S hopping between interstitial positions in nickel monoaluminide in Pm-3m, #221 (exposed to H2S and H2 at 1 bar each, extrapolated from infinite dilution, ignoring compound formation) was studied in PBEsol + harmonic transition-state theory on rescaled r2SCAN geometries and vibrations (remark: not checked against measurements; the small cell strains the saddle, raising its energy), where its log₁₀ of the permeability Φ (atoms m⁻¹ s⁻¹) at 100 °C equals -38.6, its log₁₀ of the permeability Φ (atoms m⁻¹ s⁻¹) at 400 °C equals -12.5 and its log₁₀ of the permeability Φ (atoms m⁻¹ s⁻¹) at 800 °C equals -0.3.

Ar hopping between interstitial positions in scandium trialuminide in Pm-3m, #221 (at rest Ar takes a site of Al and pushes that atom out, under 1 bar of Ar, as if the solution stayed dilute and no compound formed) was studied in PBEsol + harmonic transition-state theory on rescaled r2SCAN geometries and vibrations (remark: not checked against measurements; the small cell strains the interstitial, raising its energy), where its log₁₀ of the permeability Φ (atoms m⁻¹ s⁻¹) at 100 °C equals -109.9, its log₁₀ of the permeability Φ (atoms m⁻¹ s⁻¹) at 400 °C equals -53.9 and its log₁₀ of the permeability Φ (atoms m⁻¹ s⁻¹) at 800 °C equals -27.8.

C hopping between interstitial positions in dinickel silicide in Pnma, #62 (along the [010] axis of most rapid transport, exposed to CH4 and H2 at 1 bar each, treated as a dilute solid solution with no compound precipitation) was studied in r2SCAN+rVV10 + harmonic transition-state theory on rescaled r2SCAN geometries and vibrations (remark: not checked against measurements), where its log₁₀ of the permeability Φ (atoms m⁻¹ s⁻¹) at 100 °C equals -34.1, its log₁₀ of the permeability Φ (atoms m⁻¹ s⁻¹) at 400 °C equals -6.7 and its log₁₀ of the permeability Φ (atoms m⁻¹ s⁻¹) at 800 °C equals 6.3.

N hopping between interstitial positions in titanium disilicide in Fddd, #70 (a shortest and c longest, fastest direction ∥ [010], NH3 and H2 partial pressures of 1 bar each, dilute-solution approximation, neglecting compound formation) was studied in r2SCAN + harmonic transition-state theory (remark: not checked against measurements), where its log₁₀ of the permeability Φ (atoms m⁻¹ s⁻¹) at 100 °C equals -6.6, its log₁₀ of the permeability Φ (atoms m⁻¹ s⁻¹) at 400 °C equals 6.9 and its log₁₀ of the permeability Φ (atoms m⁻¹ s⁻¹) at 800 °C equals 13.4.